First-principles data

formula  symmetry  system  functional  remark  result
tetragonal CrCoCuIn  P4/nmm, No. 129  1 + 1 superlattice  GGA-PBEsol  -  volumetric mass density 8.896 g/cm^3; average distance from each atom to its closest neighbor 2.551 Å; unit-cell parameter a 4.153 Å; cell length c 6.261 Å; average distance from Co to its 8 nearest neighbors 2.551 Å; average distance from Cu to its 8 nearest neighbors 2.653 Å
Sb2SSe2  -  two-dimensional (2D) nanosheet, two layers, parallel, Se over S  MGGAC  -  CBM depth below vacuum 4.72 eV
tetragonal Mn2FeIr2CoGa2  P-4m2, No. 115  -  HISS  doubtful: the cell's symmetry or starting geometry may have kept it from a lower structure  density of states N(E) averaged over approximately EF ± 0.4 eV 0.300 states/eV per atom; spin polarization ratio near the Fermi energy -11.81 %
orthorhombic Cu3FeSe2S2  Cmm2, No. 35  1 + 1 superlattice  r²SCAN  -  formation energy per atom -0.34 eV per atom
orthorhombic NbGeO4  Cmmm, No. 65  1 + 1 superlattice  r²SCAN  -  density of states N(E) averaged over approximately EF ± 0.4 eV 0.199 states/eV per atom
hexagonal MnMoIr6  P-6m2, No. 187  1 + 1 superlattice  GGA-PBEsol  -  density of states N(E) averaged over approximately EF ± 0.4 eV 0.789 states/eV per atom; spin polarization ratio near the Fermi energy 36.87 %; maximum local spin moment 2.517 Bohr magnetons
orthorhombic AgAu  Pmma, No. 51  1 + 1 superlattice  r2SCAN-L  -  density of states N(E) averaged over approximately EF ± 0.4 eV 0.291 states/eV per atom
tetragonal HfPd2Cu  P4/mmm, No. 123  -  HSE  -  density of states N(E) averaged over approximately EF ± 0.4 eV 0.555 states/eV per atom
monoclinic ordered Pd2Al1.5Ga1.5  P2/m, No. 10  1 + 1 superlattice  HSE  -  calculated energy band gap 0.00 eV
monoclinic ScInTeSe  Pc, No. 7  2 + 2 superlattice  GGA-PBEsol  -  average distance from Te to its 3 nearest neighbors 2.939 Å; average distance from Se to its 3 nearest neighbors 2.671 Å
tetragonal Pd2Al  I4/mcm, No. 140  -  HSE  -  formation energy per atom -0.87 eV per atom
monoclinic TiNbPt2Si2  P2_1/c, No. 14  2 + 2 superlattice  r²SCAN  -  formation energy per atom -0.97 eV per atom
InSb2Se  -  sheet, two layers, parallel, Sb over Sb  r2SCAN+D3(BJ)  -  density of states N(E) averaged over approximately EF ± 0.2 eV 0.356 states/eV per atom; bilayer binding energy 0.504 J m-2
tetragonal MnIrPt2  P4/mmm, No. 123  -  GGA-PBEsol  not the ground state  formation energy per atom -0.20 eV per atom
hexagonal ordered Ba0.5Sr0.5O  P-6m2, No. 187  1 + 1 superlattice  DFT-LDA  -  calculated energy band gap 2.64 eV
SiP (silicon phosphide)  -  two-dimensional (2D) nanosheet, two layers, turned 180°, P over Si  HSE06+D3  -  unit-cell parameter a 3.498 Å; average distance from each atom to its closest neighbor 2.253 Å; thickness t measured between outermost atomic centres 12.20 Å; center-to-center interlayer distance 7.844 Å
monoclinic Tl2Al2P2SbAs  Pm, No. 6  2 + 2 superlattice  r²SCAN  -  formation energy per atom -0.15 eV per atom
trigonal GeGaBiSe  P3m1, No. 156  -  rev-vdW-DF2  -  V/N 28.2 A^3/atom
tetragonal Ti2Tc2NiPdAl2  P-4m2, No. 115  1 + 1 superlattice  GGA-PBEsol  doubtful: the average over energy may be far from the value at the Fermi level itself, and can even change the other way  density of states N(E) averaged over approximately EF ± 0.4 eV 0.369 states/eV per atom
rhombohedral Ti2Co3Ir3  R-3m, No. 166  1 + 1 superlattice  r²SCAN  doubtful: a missing or small moment may come from starting with too little spin, or none  volumetric mass density 13.63 g/cm^3; average distance from each atom to its closest neighbor 2.617 Å; unit-cell parameter a 5.305 Å; cell length c 12.73 Å; average distance from Co to its 12 nearest neighbors 2.635 Å; average distance from Ir to its 12 nearest neighbors 2.635 Å
hexagonal Ba2Co3Rh3Pb4  P6/mmm, No. 191  1 + 1 superlattice  GGA-PBEsol  -  volumetric mass density 10.65 g/cm^3; average distance from each atom to its closest neighbor 2.767 Å; unit-cell parameter a 5.924 Å; cell length c 8.151 Å; average distance from Rh to its 8 nearest neighbors 2.843 Å; average distance from Co to its 8 nearest neighbors 2.780 Å
tetragonal Ca2PtRhSi2  P-4m2, No. 115  1 + 1 superlattice  r²SCAN  -  density of states N(E) averaged over approximately EF ± 0.4 eV 0.522 states/eV per atom
Rh3Mg2In  P4/mmm  -  HSE12  -  calculated energy band gap 0.00 eV
tetragonal FeCo2Ir2ZnGa2  P4/mmm, No. 123  2 + 2 superlattice  r²SCAN  -  single-crystal elastic constant C13 165.0 GPa; single-crystal elastic constant C33 273.2 GPa; single-crystal elastic constant C44 124.4 GPa; maximum local spin moment 3.160 Bohr magnetons; μ_orb of the most magnetic element 0.050 Bohr magnetons; Poisson's ratio (Hill) 0.296
orthorhombic WB4 (tungsten tetraboride)  Immm, No. 71  -  r²SCAN  -  formation energy per atom -0.12 eV per atom
tetragonal Rb2LaReN4  I-4, No. 82  -  SevenNet-0+D3(BJ) (machine-learned potential)  -  V/N 20.6 A^3/atom
cubic Ba2FeRuO6  Fm-3m, No. 225  -  HSE  -  net spin moment 0.80 μB per atom
orthorhombic Mo2SiP  Pmc2_1, No. 26  1 + 1 superlattice  HSE  doubtful: the average over energy may be far from the value at the Fermi level itself, and can even change the other way  density of states N(E) averaged over approximately EF ± 0.4 eV 0.403 states/eV per atom
Rb2Zn2AsP  P-6m2  1 + 1 superlattice  r²SCAN  -  average electron effective mass 0.12 m₀
tetragonal EuHCl (europium hydride chloride)  P4/nmm, No. 129  -  r²SCAN  -  formation energy per atom -1.78 eV per atom
orthorhombic Ca2Pt2Cd  Immm, No. 71  -  HSE  -  density of states N(E) averaged over approximately EF ± 0.4 eV 0.325 states/eV per atom
orthorhombic Ta4CoNi  Cmme, No. 67  1 + 1 superlattice  GGA-PBEsol  -  reflectance at 589 nm 60.69 %; index of refraction n for 193 nm light 1.597